amorphous indium gallium zinc oxide with an atomic ratio of In:Ga:Zn = 1:4:1, O atom (bonded to 3 Ga; 3.43 Å from the defect) at interstitial H (charge +1; as a hydroxyl; nearest metals Ga at 2.4 Å, Ga at 2.4 Å, Ga at 2.8 Å, Zn at 2.9 Å and Ga at 3.0 Å) by r²SCAN (remark: such values missed their lab check; a learned potential made the glass) -> quadrupole coupling C_Q of ¹⁷O 2.63 MHz, field-gradient asymmetry η 0.44
amorphous In-Ga-O with In:Ga = 1:2, O atom (bonded to 1 In and 2 Ga; 2.45 Å from the defect) at interstitial H (charge -1; as H on metal; nearest metals In at 1.8 Å, In at 2.0 Å, Ga at 2.7 Å, Ga at 2.9 Å and Ga at 3.0 Å) by r²SCAN (remark: such values missed their lab check; a learned potential made the glass; usually not the lowest form at this charge; the sign means little, as η is near 1) -> quadrupole coupling C_Q of ¹⁷O -4.19 MHz, field-gradient asymmetry η 0.98